## bare MgO(100), surface Mg atom (bonded to 4 O, and to F of the adsorbate; 0.1 Å below the adsorbate-free surface's top heavy atom; one of 2 alike) beside the adsorbed product of the step WF6 → WF5* + F*, coverage 0.71 per nm²
HSE06 ΔSCF on r²SCAN+rVV10 geometries results
remark: its lab check passed, but had no case like this; the product may have lower forms
core-level Mg 2p3/2 binding-energy shift (relative to the substrate's own line): 1.23 eV